crystal; space group; system; theory; electron affinity [eV]
(010) orthorhombic Cd2ZnSe3 surface; Imm2, No. 44; 12.6 Å thick layer; LDA; 4.59